First-principles data

crystal & case & functional & remark & Ru 3d5/2 XPS peak position on a Fermi-referenced binding-energy scale calibrated with one measured line [eV] & binding energy offset of the ruthenium 3d5/2 photoemission peak from the substrate's own peak [eV] & Ru 3d5/2 initial-state shift vs. the substrate line [eV] & ΔBE_final(Ru 3d5/2) vs. substrate peak [eV] \\
\hline
Ru(0001), with a quarter layer of O in hcp hollows (2×2) & Ru atom (in C9H9O3Ru; bonded to 7 C) of the adsorbed product of the step Ru(dmbd)(CO)3 → C9H9O3Ru* + H* (Ru(dmbd)(CO)3 dissociates at a C-H bond of one of the diene's methyls; dmbd = 2,3-dimethylbutadiene), coverage 0.99 per nm² & r2SCAN ΔSCF on r2SCAN+rVV10 geometries & its lab check passed, but had no case like this; the product may have lower forms; less sure for a transition metal in a compound & 280.89 & 0.89 & 0.44 & 0.45 \\